{"compound": "TaN", "space_group": "P-6m2", "system": "Mn_Ta", "method": "RPBE on r2SCAN geometries", "remark": "not checked against measurements", "Mn impurity formation energy, referenced to bulk Mn and bulk Ta [eV]": 1.91}
{"compound": "Rh", "space_group": "Fm-3m", "system": "random substitution of rhodium by platinum, concentration of 5.8 per 100 host sites", "method": "PBEsol", "electronic density of states at the Fermi energy, N(EF) [states/(eV atom)]": 1.2}
{"compound": "Co(iPr-dad)2 adsorbed on Co/Si-terminated CoSi(100) precovered with 5.1 Cl per nm²", "system": "1.56 nm² cell, iPr-dad: 1,4-diisopropyl-1,4-diazabutadiene", "method": "RPBE//rev-vdW-DF2", "remark": "the same calculation in rev-vdW-DF2 missed its lab check on clean surfaces; it binds differently on the clean surface", "change in adsorbate binding energy from the clean surface (positive = weakened, negative = strengthened) [eV]": -0.21}
{"compound": "(010)-oriented β-Ga₂O₃ with a hydroxylated surface (terminal OH: 5.8 × 10¹⁴ cm⁻², bridging OH: 5.8 × 10¹⁴ cm⁻²)", "system": "surface Ga atom (bonded to 5 O, and to O of the adsorbate; 1.7 Å below the adsorbate-free surface's top heavy atom) beside reacted HCOOH (split into CHO2 (on Ga) and H (on O)), adsorbed at a surface density of 0.73 × 10¹⁴ per cm²", "method": "HSE06 ΔSCF on r2SCAN+rVV10 geometries", "remark": "its lab check passed, but had no case like this; its calibration, in a metal, may not carry over; other products may be lower", "Ga 2p3/2 BE (vs. E_vac of the adsorbate-free surface, one-point calibration to experiment) [eV]": 1122.63}
{"compound": "clean (110) surface of In₀.₅Ga₀.₅As", "system": "F atom (bonded to As of the surface) of reacted SF6 (split into F3S (with no bond to the surface), F (on In), F (on As) and F (on Ga)), adsorbed at a surface density of 0.69 × 10¹⁴ per cm²", "method": "PBEsol ΔSCF on r2SCAN+rVV10 geometries", "remark": "not checked against measurements; the alloy is an ordered stand-in; other products may be lower", "F 1s core-level shift (CLS) from the line of F bound to S in gas-phase SF₆ [eV]": -5.57}
{"compound": "a-HfO₂ on a-InGaZnO₄", "system": "O atom (bonded to 1 Ga at 1.85 Å, 1 Zn at 1.96 Å and 1 In at 2.15 Å; 2.6 Å from the defect's centre; 5.2 Å into the amorphous InGaZnO4 from the interface) at an O vacancy (charge 0; 6.3 Å into the amorphous InGaZnO4 from the interface) in a stack", "method": "HSE06 ΔSCF", "remark": "atoms' shifts narrowly missed their lab check; one small model of the interface; includes a wider rearrangement of the stack", "O 1s core-level shift relative to the same atom in the defect-free structure [eV]": -0.22}
{"compound": "gallium zinc oxide (amorphous, 2 Ga per 1 Zn)", "system": "Ga atom (bonded to 4 O; 3.50 Å from the defect) at interstitial H (charge -1; as H on metal; nearest metals Ga at 1.6 Å, Ga at 3.3 Å, Ga at 3.4 Å, Ga at 3.5 Å and Ga at 3.5 Å)", "method": "r2SCAN", "remark": "not checked against measurements; a learned potential made the glass; usually not the lowest form at this charge; without the cell's charged background, about 0.2 eV higher per unit of positive charge; with the core hole its sign may differ", "initial-state ΔBE(Ga 1s) vs. the Ga mean in the defect-free film [eV]": -0.41, "initial-state ΔBE(Ga 1s) vs. the same atom without the defect [eV]": 0.09}
{"compound": "short-circuited RuAl(001)/wz-Al₀.₆₇Sc₀.₃₃N(0001)/RuAl(001) heterostructure with each electrode terminated by its Ru plane", "system": "8 cation planes thick, ordered alloy with zigzag chains of the rarer cation, CsCl-type RuAl strained to fit the film, abrupt single-domain model, polarized from bottom to top, with one N moved from the film's outermost layer into the electrode at the bottom interface, one per 83 Å², neutral cell, planes counted from the interface that the polarization points away from", "method": "r2SCAN+rVV10", "remark": "not checked against measurements; the electrode is strained by up to 5.5%", "LDOS at EF (cation plane 7) [per eV per cation]": 0.0076, "LDOS at EF (cation plane 8) [per eV per cation]": 0.034}
{"compound": "one Cl atom on a suspended h-BN monolayer with a six-atom vacancy formed by removing one ring", "method": "HSE06-D3(BJ) on r2SCAN+rVV10 geometries", "remark": "barely checked against measurements", "adsorption energy E_ads at the most favourable site (referenced to the free atom, positive means bound) [eV]": 3.73, "energy relative to ½ Cl₂, at its deepest site [eV]": -2.41, "energy of the deepest site relative to adsorption on the pristine sheet [eV]": -3.23}
{"compound": "OH-terminated α-cristobalite SiO₂(101) with 4.9 single Si-OH groups per nm²", "system": "band of the Si-O stretch of O bonded to Hf and Si (mixed with the Hf-O stretch of O bonded to Hf and Si; one mode per cell) at the reacting site before the step O-Hf(OMe)3* + H2S → O-Hf(OMe)2(SH)* + MeOH (earlier: Hf(OMe)4 monomer binds at O-H and loses OMe as MeOH), 1.6 nm² surface cell", "method": "PBEsol", "remark": "not checked against measurements; rough, from few k-points", "IR band intensity per simulation cell (sum over both field directions parallel to the surface) [km/mol]": 180}
{"compound": "wurtzite ZnO", "space_group": "P6₃mc", "system": "Pd_Zn, charge 0, spin 1, about Cs symmetry, nucleus: O with 3 Zn at 1.93 to 1.97 Å and 1 Pd at 2.13 Å, 2.13 Å from the atom with the most spin, mean of 2 alike", "method": "r2SCAN on HSE06 geometries", "oxygen-17 quadrupole coupling constant (QCC) [MHz]": -0.93, "net spin within the atom's Voronoi cell [electrons]": 0.111}
{"compound": "indium zinc oxide (amorphous, 5 In per 1 Zn)", "system": "In atom (with a share of the trapped electrons; neighbours O at 2.09, 2.12, 2.18 and 2.25 Å; nearest metal In at 2.94 Å; 1.93 Å from the defect) at an O vacancy with one H 2.8 Å away (charge -1; as H on metal; the missing O was bonded to 3 In; the metals nearest to the vacant site are In at 1.5 Å, In at 1.9 Å, In at 2.3 Å, In at 2.8 Å and In at 3.4 Å)", "method": "r2SCAN", "remark": "a learned potential made the glass; metals trap two of the electrons, and in HSE06 such forms are almost never as stable as charge +1", "excess s-electron population in the atomic sphere over that of the same atom in the absence of the defect": 0.06}